Simulation summary

* AuPt2Ca2 in C2/c, #15: r²SCAN reflectance (450 nm) 45 %, reflectance (550 nm) 48 %, reflectance (633 nm) 48 %, reflectance (650 nm) 48 %
* CoCu in R-3m: HSE06 theoretical band gap 0.00 eV